r2SCAN gives heavily doped InGaZnO<sub>4</sub> (R3m) in which 1.4×10²¹ niobium atoms per cm³ replace 11.1% of the gallium atoms (crystal with Ga and Zn in separate layers, periodic array of neutral dopants, at the undoped r2SCAN lattice, site symmetry m) (remark: not checked against measurements; the cell's shape limits the site symmetry; another form is close in energy, and other methods may prefer it) an average bond length around Nb of 1.990 Å, a minimum nearest-neighbour distance of Nb of 1.883 Å, a longest Nb nearest-neighbor bond length of 2.073 Å, a Nb displacement from the substitutional site of 0.11 Å and a ⟨d<sub>NN</sub>⟩ of the replaced atom in the pure host of 1.932 Å.